Computed values

Calculations on the inner-shell 3d electrons of As atoms in Ni₄SnAs₃ (#44) (reference: arsenic, in space group 166) with r²SCAN yield a binding energy below the Fermi energy of 40.95 eV, a core-electron binding energy shift (ΔCEBE) of -0.75 eV, an initial-state term of the binding energy shift ΔEB of -0.45 eV and a final-state screening contribution to the chemical shift of -0.30 eV.
With r²SCAN, we obtain for the inner-shell 4f electrons of Bi atoms in Sr₅In₂Bi₆ (#55) (reference: bismuth, in space group 166) a binding energy below the Fermi energy of 156.10 eV, a core-electron binding energy shift (ΔCEBE) of -0.90 eV, an initial-state term of the binding energy shift ΔEB of -0.83 eV and a final-state screening contribution to the chemical shift of -0.07 eV.
Calculations on the inner-shell 1s electrons of B atoms in tau-boride Hf₃Ni₂₀B₆ (reference: ZrB2, in space group 191) with r²SCAN yield a binding energy below the Fermi energy of 187.77 eV, a core-electron binding energy shift (ΔCEBE) of -0.13 eV, an initial-state term of the binding energy shift ΔEB of 0.21 eV and a final-state screening contribution to the chemical shift of -0.35 eV.
Calculations on the inner-shell 4f electrons of Pt atoms in orthorhombic PtSi (#62) (reference: platinum, in space group 225) with r²SCAN yield a binding energy below the Fermi energy of 73.08 eV, a core-electron binding energy shift (ΔCEBE) of 2.01 eV, an initial-state term of the binding energy shift ΔEB of 1.33 eV and a final-state screening contribution to the chemical shift of 0.69 eV.
Calculations on the inner-shell 3d electrons of Pd atoms in D022 VPd₃ (reference: palladium, in space group 225) with r²SCAN yield a binding energy below the Fermi energy of 335.89 eV, a core-electron binding energy shift (ΔCEBE) of 0.81 eV, an initial-state term of the binding energy shift ΔEB of 0.41 eV and a final-state screening contribution to the chemical shift of 0.40 eV.
Calculations on the inner-shell 3d electrons of Sb atoms in Pd₂₃Pt₆Sb (#139) (reference: antimony, in space group 166) with r²SCAN yield a binding energy below the Fermi energy of 528.57 eV, a core-electron binding energy shift (ΔCEBE) of 0.37 eV, an initial-state term of the binding energy shift ΔEB of 0.20 eV and a final-state screening contribution to the chemical shift of 0.17 eV.
Calculations on the P 2p3/2 core level of Ir2P (Fm-3m) with HSE yield a binding energy below the Fermi energy of 130.70 eV.
Calculations on the inner-shell 3d5/2 electrons of As atoms in PdAsS (#198) with HSE yield a binding energy below the Fermi energy of 41.15 eV.
With r²SCAN, we obtain for the inner-shell 1s electrons of B atoms in Y₂B₅ (#14) (reference: ZrB2, in space group 191) a binding energy below the Fermi energy of 187.24 eV, a core-electron binding energy shift (ΔCEBE) of -0.66 eV, an initial-state term of the binding energy shift ΔEB of -0.66 eV and a final-state screening contribution to the chemical shift of -0.01 eV.
With r²SCAN, we obtain for the inner-shell 4f electrons of Ir atoms in KSbO3-type La₃Ir₃O₁₁ (reference: iridium, in space group 225) a binding energy below the Fermi energy of 61.08 eV, a core-electron binding energy shift (ΔCEBE) of 0.28 eV, an initial-state term of the binding energy shift ΔEB of 0.40 eV and a final-state screening contribution to the chemical shift of -0.12 eV.
With r²SCAN, we obtain for the inner-shell 3d electrons of Ag atoms in Ti₂Ag (#139) (reference: silver, in space group 225) a binding energy below the Fermi energy of 368.73 eV, a core-electron binding energy shift (ΔCEBE) of 0.43 eV, an initial-state term of the binding energy shift ΔEB of 0.68 eV and a final-state screening contribution to the chemical shift of -0.26 eV.
With HSE, we obtain for the inner-shell 2p3/2 electrons of Zn atoms in Ti₂ZnN (#166) a binding energy below the Fermi energy of 1018.33 eV.
Calculations on the inner-shell 4f electrons of Ta atoms in D022 TaPd₃ (#139) (reference: tantalum, in space group 229) with r²SCAN yield a binding energy below the Fermi energy of 23.70 eV, a core-electron binding energy shift (ΔCEBE) of 2.10 eV, an initial-state term of the binding energy shift ΔEB of 2.21 eV and a final-state screening contribution to the chemical shift of -0.11 eV.
With r²SCAN, we obtain for the Co 2p core level of B2 TiCo (Pm-3m) (reference: CoTe2, in space group 164) a binding energy below the Fermi energy of 778.74 eV, a core-electron binding energy shift (ΔCEBE) of 0.68 eV, an initial-state term of the binding energy shift ΔEB of 0.91 eV and a final-state screening contribution to the chemical shift of -0.23 eV.
Calculations on the inner-shell 3d electrons of Sn atoms in monoclinic Cu₂SnS₃ (reference: white tin, in space group 141) with r²SCAN yield a binding energy below the Fermi energy of 486.49 eV, a core-electron binding energy shift (ΔCEBE) of 1.59 eV, an initial-state term of the binding energy shift ΔEB of 1.15 eV and a final-state screening contribution to the chemical shift of 0.44 eV.
With r²SCAN, we obtain for the Fe 2p core level of Fe5SiB2 (I4/mcm) (reference: LaFePO, in space group 129) a binding energy below the Fermi energy of 707.55 eV, a core-electron binding energy shift (ΔCEBE) of 0.75 eV, an initial-state term of the binding energy shift ΔEB of 0.72 eV and a final-state screening contribution to the chemical shift of 0.02 eV.